First-principles data

Q: What does HSE06+D3 give for RhTeBr (C2/m, No. 12)?
A: The V/N is 25 Å^3/atom.

Q: What does PBEsol give for NpAl4 (Imma, No. 74) (remark: not the ground state)?
A: The V/N is 18 Å^3/atom.

Q: What does PBEsol give for the (010) surface of KNO2 (P21/c) (14.3 Å film)?
A: The E_surf is 0.2 J/m².

Task: estimate the PBEsol result for Cd incorporated on the In sublattice (Cd_In) in Sr3InO (Pm-3m, No. 221) (site fraction 1/8) (remark: doubtful).
Answer: substitution energy E_sub 0.7 eV

Q: What does HSE03 give for the neutral vanadium vacancy (Vac_V) (next to 6 N) in Ti3V2CN4 (I4mm, No. 107) (simulation box of 50 atoms)?
A: The near-Fermi-level density of states (DOS, window half-width ≈ 0.4 eV) is 0.375 states/eV per atom.

Q: What does PET-OMat-S (machine-learned potential) give for IrPtPd4Ge8 (P-1, No. 2)?
A: The V/N is 17 Å^3/atom.

Q: What does HSE06 give for Hf8Ni6CuAu (Cm, No. 8)?
A: The near-Fermi-level density of states (DOS, window half-width ≈ 0.4 eV) is 0.483 states/eV per atom.

Q: What does r²SCAN give for the (001) surface of V11Co (Immm) (18.4 Å film)?
A: The near-Fermi-level density of states (DOS, window half-width ≈ 0.2 eV) is 1.217 states/eV per atom.